DFT results

| Formula | System | Theory | Remark | Ionization energy [eV] |
|---|---|---|---|---|
| Sb2S3 | two-dimensional crystal, uniaxial strain of -2% in the sheet plane, transverse to the shortest primitive vector | HSE06 | - | 5.72 |
| Al2SeS | sheet, on the lattice of Ga2SeS | PBEsol | doubtful | 6.03 |
| Sn2TiS6 | two-dimensional crystal | r2SCAN | - | 7.08 |
| Sb2Se3 | two-dimensional crystal, fixed Sb2S3 cell | LAK | - | 5.08 |
| ZrPtS2Se2 | two-dimensional crystal, fixed ZrSnS2Se2 cell | PBE | doubtful | 5.82 |
| SiS2 | two-dimensional crystal, fixed GeS2 cell | revPBE+D3(BJ) | - | 5.55 |
| BiSbTe3 | two-dimensional crystal, +2.4% in-plane biaxial strain | PBEsol+D3(BJ) | - | 5.14 |
| Zr2Se3S | sheet, on the lattice of Pt2Se3S | PBE | - | 5.49 |
| Hf2TiSnS8 | sheet, +1.5% uniaxial strain in its plane, at right angles to a shortest lattice vector | HSEsol | doubtful: the step to a band edge, which was taken from another method's bands, may not hold here | 6.95 |
| SnGeSe2 | two-dimensional crystal, +3% in-plane biaxial strain | rev-vdW-DF2 | - | 5.24 |
| Y2Se3 | sheet, on the lattice of Bi2Se3 | PBE | - | 6.62 |
| InSe | two-dimensional crystal | PBE | - | 5.43 |
| SnSiCS | two-dimensional crystal | r2SCAN | doubtful | 4.29 |
| WSe2 | sheet | LDA | - | 5.35 |
| CdI2 | two-dimensional crystal, +1% in-plane biaxial strain | PW91 | - | 6.51 |
| GeSb2Se2Te2 | two-dimensional crystal | LDA | doubtful | 5.84 |